Mo₃Nb₄Ti (No. 123), temperature: 300 by PET-MAD, anharmonic (SCPH), on a structure that the potential relaxed and DFT didn't → lowest static phonon frequency in the supercell at room temperature (SCPH, machine-learned potential) 24 cm-1, static frequency of the softest cell-doubling mode at room temperature (SCPH, machine-learned potential) 24 cm-1, SCPH anharmonicity parameter σ at room temperature with quantum nuclear motion, using a machine-learning interatomic potential 0.12, vibrational free energy at room temperature from SCPH with a machine-learned potential -18.4 meV atom⁻¹, minimum T with no imaginary phonon modes (SCPH + MLIP) 0.0 K, degree of anharmonicity σ at room temperature from SCPH with a machine-learning interatomic potential, neglecting zero-point vibrations 0.12
Cu₂SrO₂ (No. 141), temperature: 300 by PET-MAD, anharmonic (SCPH), on a structure that the potential relaxed and DFT didn't → lowest static phonon frequency in the supercell at room temperature (SCPH, machine-learned potential) 35 cm-1, static frequency of the softest cell-doubling mode at room temperature (SCPH, machine-learned potential) 50 cm-1, static-limit frequency of the softest q = 0 optical phonon (if polar) at room temperature from SCPH with a machine-learned force field 58 cm-1, SCPH anharmonicity parameter σ at room temperature with quantum nuclear motion, using a machine-learning interatomic potential 0.27, vibrational free energy at room temperature from SCPH with a machine-learned potential -2.7 meV atom⁻¹, minimum T with no imaginary phonon modes (SCPH + MLIP) 0.0 K
CsCl-type CoFe, temperature: 300 by PET-OMat, anharmonic (SCPH), on a structure that the potential relaxed and DFT didn't → lowest static phonon frequency in the supercell at room temperature (SCPH, machine-learned potential) 70 cm-1, static frequency of the softest cell-doubling mode at room temperature (SCPH, machine-learned potential) 140 cm-1, SCPH anharmonicity parameter σ at room temperature with quantum nuclear motion, using a machine-learning interatomic potential 0.15, vibrational free energy at room temperature from SCPH with a machine-learned potential -0.7 meV atom⁻¹, minimum T with no imaginary phonon modes (SCPH + MLIP) 0.0 K, degree of anharmonicity σ at room temperature from SCPH with a machine-learning interatomic potential, neglecting zero-point vibrations 0.15
SnAu₂Na₂ (No. 15), temperature: 300 by PET-MAD, anharmonic (SCPH), on a structure that the potential relaxed and DFT didn't → lowest static phonon frequency in the supercell at room temperature (SCPH, machine-learned potential) 18 cm-1, static frequency of the softest cell-doubling mode at room temperature (SCPH, machine-learned potential) 24 cm-1, SCPH anharmonicity parameter σ at room temperature with quantum nuclear motion, using a machine-learning interatomic potential 0.32, vibrational free energy at room temperature from SCPH with a machine-learned potential -60.8 meV atom⁻¹, minimum T with no imaginary phonon modes (SCPH + MLIP) 0.0 K, degree of anharmonicity σ at room temperature from SCPH with a machine-learning interatomic potential, neglecting zero-point vibrations 0.32
RuSc₃Si₃ (No. 12), temperature: 300 by PET-MAD, anharmonic (SCPH), on a structure that the potential relaxed and DFT didn't → lowest static phonon frequency in the supercell at room temperature (SCPH, machine-learned potential) 66 cm-1, static frequency of the softest cell-doubling mode at room temperature (SCPH, machine-learned potential) 96 cm-1, SCPH anharmonicity parameter σ at room temperature with quantum nuclear motion, using a machine-learning interatomic potential 0.18, vibrational free energy at room temperature from SCPH with a machine-learned potential 8.3 meV atom⁻¹, minimum T with no imaginary phonon modes (SCPH + MLIP) 0.0 K, degree of anharmonicity σ at room temperature from SCPH with a machine-learning interatomic potential, neglecting zero-point vibrations 0.17
InHg₂CuSe₄ (No. 8), temperature: 300 by PET-MAD, anharmonic (SCPH), on a structure that the potential relaxed and DFT didn't → lowest static phonon frequency in the supercell at room temperature (SCPH, machine-learned potential) 15 cm-1, static frequency of the softest cell-doubling mode at room temperature (SCPH, machine-learned potential) 17 cm-1, static-limit frequency of the softest q = 0 optical phonon (if polar) at room temperature from SCPH with a machine-learned force field 21 cm-1, SCPH anharmonicity parameter σ at room temperature with quantum nuclear motion, using a machine-learning interatomic potential 0.34, vibrational free energy at room temperature from SCPH with a machine-learned potential -60.9 meV atom⁻¹, minimum T with no imaginary phonon modes (SCPH + MLIP) 0.0 K